[optB88-vdW] ordered In0.75Al0.25P0.5Sb0.5 [Fmm2], neutral In_Al center, calculated in a cell of 32 atoms: calculated HOMO-LUMO energy gap ΔEHL = 0.027 eV
[PBEsol] InGaO3 II, Be_In center, 1/6 substitution: lattice parameter along the a axis = 3.315 Å, lattice parameter c = 11.90 Å, average distance from the dopant site to its 6 nearest neighbors = 2.197 Å, per-atom volume change ΔV/V0 = -1.451 %
[r²SCAN] Ti3MoPt(1 1 0) surface [Cmcm], 8.5 Å thick: mean nearest-neighbour distance = 2.581 Å, z_max − z_min of the slab's atomic positions = 7.832 Å, shortest interatomic distance = 2.494 Å
[PBEsol] MgY2Sc, film, in (110) orientation,, around 7 Å in thickness: lattice parameter along the a axis = 4.966 Å, length of lattice vector b = 8.799 Å, mean nearest-neighbour distance = 3.189 Å, out-of-plane distance between the outermost atoms = 4.829 Å
[r²SCAN] Zr2TaGe6 [C222]: V/N = 17.3 Å³ per atom
[PET-OMat-S (machine-learned potential)] MgNiN [P4/mmm] (remark: without LO-TO splitting): top zone-centre optical mode = 838 cm⁻¹
[WC] wolframite NiWO4, As_W center, with 25% arsenic (remark: not the ground state): net magnetic moment of the simulation cell (spin only) = 7.015 μB, largest single-site spin moment (m_max) = 1.517 μB
[HSE06] SrAgCu, (11-20) film, about 11 Å thick (remark: doubtful): average DOS within approximately ±0.2 eV of the Fermi level = 0.340 states/eV per atom